Compound & Space group & Case & Method & Mean width of the phonons, as a share of their frequency, at 900 K by the Boltzmann equation in r2SCAN, with one element's mass changed [%] \\
\hline
ZnTe (zinc telluride) & F$\bar{4}$3m & temperature: 900, mass of: Zn, mass: 4.0 & Boltzmann equation in r2SCAN, with Zn's mass set to 4 & 10.9 \\